layered hexagonal aluminum nitride, +1.5% biaxial strain in the (10-10) plane, other dimensions held; r2SCAN; εs: 37.6; vs lab value: unstrained AlN (hexagonal, P63mc): static permittivity = 8.5
cubic boron nitride in #216, -1.5% biaxial strain in the (111) plane; PBE; εs: 6.8; vs lab value: unstrained BN (cubic, F-43m): static permittivity = 7
Ba2ZrGeO6 in Fm-3m; PBEsol; εs: 25.0
wurtzite CdS in P63mc; PBEsol (remark: doubtful); εs: 9.6; vs lab value: static permittivity = 9.53 (single crystal, SAW substrate)